DFT results

## Co2Cu (space group P-3m1)
r²SCAN results
magnetic moment: 1.18 μB per atom

## AgNi3Al4 (space group P4/mmm)
AM05 results
formation energy: -0.48 eV per atom

## W3Se4 (space group No. 176)
PBEsol results
shear modulus (Hill average): 45.91 GPa
Young's modulus (Hill average): 115.1 GPa
elastic constant C11: 107.2 GPa
elastic constant C12: 49.13 GPa
elastic constant C13: 55.44 GPa
elastic constant C33: 193.0 GPa

## RhFeNi2O6 (space group No. 146), ordered R3 structure with 50% unlike-atom pairs
r²SCAN results
formation energy: -1.19 eV per atom

## ScZr5 (space group No. 8), at a pressure of 2 GPa
r2SCAN-L results
calculated band gap: 0.00 eV

## P2Te3 (space group No. 12)
LDA results
remark: without LO-TO splitting
highest zone-center phonon: 303 cm⁻¹

## ordered Zr0.5Ti0.5SeS (space group No. 10)
LDA results
calculated band gap: 0.00 eV

## Pb5Si4C (space group No. 44), fixed Sn5Si4C cell
OFR2 results
calculated band gap: 0.00 eV

## HfTiGe (space group P4/nmm), +3% biaxial strain in the (110) plane
PET-OMAD-S (machine-learned potential) results
volume: 18.0 Å³ per atom

## V7Rh (space group No. 139), under biaxial strain of -3% in the (001) plane
r²SCAN results
volume: 12.8 Å³ per atom

## Ba2ZrS2Te2 (space group No. 139), +1.5% strain applied along the [001] axis
HSE06 results
calculated band gap: 0.63 eV

## ordered CdSe0.125S0.375Te0.5 (space group No. 6), at a pressure of 1 GPa
PET-MAD-S 1.6 (machine-learned potential) results
volume: 29.8 Å³ per atom

## Ag2HgSiS2Te2 (space group No. 5)
TPSS results
remark: doubtful: it includes the strain energy of another functional's geometry
formation energy: -0.15 eV per atom

## CH3GeNO (space group Pnma), at 2 GPa
rVV10 results
calculated band gap: 4.58 eV

## Co3Pt3NiSn (space group Amm2)
r²SCAN results
magnetic moment: 0.85 μB per atom

## Au5Ag (space group No. 189)
PBEsol results
volume: 16.9 Å³ per atom